compound  symmetry  theory  result
NaTl3Cr2O8  P-3m1  HSE06  calculated Eg^dir 3.51 eV; calculated energy gap including spin-orbit interaction 3.21 eV; calculated smallest same-k valence-to-conduction gap with SOC 3.41 eV
hexagonal CaCu2Sn  P6_3/mmc  r²SCAN  3d orbital population per Cu atom (occupied states) 9.8; mean energy of the filled copper 3d states measured from the Fermi level -3.30 eV; 5s orbital population per Sn atom (occupied states) 1.5; mean energy of the filled tin 5s states measured from the Fermi level -8.07 eV; 5p orbital population per Sn atom (occupied states) 3.9; mean energy of the filled tin 5p states measured from the Fermi level -2.93 eV
Fr2KAt3  P-3m1  r2SCAN+rVV10  valence-band hole effective mass within the ab plane 3.3 mₑ; hole mass parallel to the c-axis 3.4 mₑ
MnCoIrSn  F-43m  r²SCAN  DOS(EF) 0.29 per eV per atom
orthorhombic PrCo2Ga8  Pbam  r²SCAN  atomic volume 16.1 Å³/atom
monoclinic Bi2FeGaO6  P2_1/c  HSE06  largest sphere-integrated Fe moment magnitude 4.04 Bohr magnetons; largest sphere-integrated O moment magnitude 0.10 Bohr magnetons
SrBePF  P4/nmm  r²SCAN  valence-band separation Ev1 − Ev2 0.00 eV
monoclinic Ba2Pd(PO4)2  C2/m  r²SCAN  bulk modulus B 66 GPa
tetragonal FeRh15Ir4  P4/mmm  r²SCAN  enthalpy of formation -0.03 eV per atom
Sc3Pd2Al3Si  P-62m  r²SCAN  plasma frequency ωp 3.15 eV; √⟨v_F²⟩ 4.61 ×10⁵ m/s; bulk resistivity × electron mean free path 24.1 ×10⁻¹⁶ Ω m²; smallest intraband plasma frequency 2.61 eV; maximum Drude plasma frequency 4.03 eV; resistivity–mean free path product along the best axis 16.3 ×10⁻¹⁶ Ω m²
SrAg2Zn4  I4/mmm  r²SCAN  enthalpy of formation -0.16 eV per atom
orthorhombic KCuPO4  Pbca  HSE06  calculated Eg^dir 3.99 eV